FeCo4Ni7 [P-1], (001) surface by DFT (r2SCAN) → adsorption energy of O by r2SCAN -0.23 eV, adsorption energy of C by r2SCAN 2.45 eV, adsorption energy of C less that of O by r2SCAN 2.682 eV